| Formula | Case | Functional | net Bader charge of one gallium atom located 1.3 Å from the centre of the defect [e] | Ga Bader charge averaged over 2 atoms located 2.8 Å from the center of the defect [e] | Ga Bader charge averaged over 2 atoms located 3.3 Å from the center of the defect [e] | As Bader charge averaged over 2 atoms located 3.4 Å from the center of the defect [e] | net Bader charge of one gallium atom located 3.8 Å from the centre of the defect [e] | net Bader charge of one gallium atom located 4.3 Å from the centre of the defect [e] |
|---|---|---|---|---|---|---|---|---|
| GaAs | defect pair of substitutional Se on the As site and substitutional C on the As site (SeAs–CAs), charge 0 | r²SCAN | 0.85 | 0.82 | 0.71 | -0.67 | 0.81 | 0.71 |